{"compound": "K2Ce2CoO6", "space_group": "#12", "method": "r²SCAN+U shifted to the HSE06 gap", "long-wavelength refractive index": 1.89, "electronic part of the relative permittivity (εel)": 3.59, "n at 589 nm": 1.95, "birefringence in the long-wavelength limit": 0.214, "double refraction for 589 nm light": 0.246, "Abbe number": 22}